DFT results

bare (0001)-oriented ruthenium surface, surface Ru atom (bonded to 9 Ru, and to Cl of the adsorbate; level with the adsorbate-free surface's top heavy atom; one of 3 alike) beside adsorbed atomic Cl, coverage 0.99 × 10¹⁴ cm⁻² by r2SCAN on r2SCAN+rVV10 geometries -> Ru Bader charge (ground state) 0.07 e, Bader charge on core-ionised Ru, counting the hole's positive charge -0.20 e
bare RuAl(110), surface Ru atom (bonded to 6 Al and 4 Ru, and to C and O of the adsorbate; 0.1 Å above the adsorbate-free surface's top heavy atom) beside reacted HCOOH (split into CHO2 (on Al and Ru) and H (on Ru)), coverage 1.00 per nm² by r2SCAN on r2SCAN+rVV10 geometries (remark: other products may be lower) -> Ru Bader charge (ground state) -1.40 e, Bader charge on core-ionised Ru, counting the hole's positive charge -1.29 e
single interstitial Ru atom in a-Al₃O₃N, charge state -1, averaged over the lowest-energy site in each cell by r2SCAN (remark: a learned potential made the glass) -> Bader charge of Ru -0.83 e, N↑ − N↓ 1 Bohr magnetons
bare Ir(111), Ru atom (in C14H17Ru; bonded to 10 C) of the adsorbed product of the step Ru(EtCp)2 → C14H17Ru* + H* (Ru(EtCp)2 dissociates at a C-H bond of an ethyl's CH3), coverage 0.98 per nm² by r2SCAN on r2SCAN+rVV10 geometries (remark: the product may have lower forms) -> Ru Bader charge (ground state) 0.62 e
lone ruthenium atom on a free-standing one-layer InSe membrane with one missing Se atom in the top face, as adsorbed, incident from above by r2SCAN+rVV10 -> Bader charge of Ru -0.05 e, Hirshfeld spin population of Ru, N↑ − N↓ 1.91 Bohr magnetons, N↑ − N↓ 2 Bohr magnetons, shortest Ru-In distance 2.63 Å, shortest Ru-Se distance 2.84 Å
Ta (space group Im-3m, #229), substitutional ruthenium by r2SCAN -> Bader charge on Ru -1.45 e, Ru site moment, m(Ru) 0.0 Bohr magnetons, trace of the relaxation volume tensor -5.7 Å3, minimum Ru-Ta distance 2.80 Å
interstitial Ru atom in sp²-bonded a-BN, charge state 0, averaged over the lowest-energy site in each cell by r2SCAN (remark: the glass is a bond-switching model) -> Bader charge of Ru 0.49 e, N↑ − N↓ 1.3 Bohr magnetons
interstitial Ru in a-SiCN:H with 21 at.% H, charge state 0, averaged over the lowest-energy site in each cell by r2SCAN (remark: the glass is a bond-switching model; the guest binds to a flaw of the glass in some cells) -> Bader charge of Ru -0.24 e, N↑ − N↓ 0 Bohr magnetons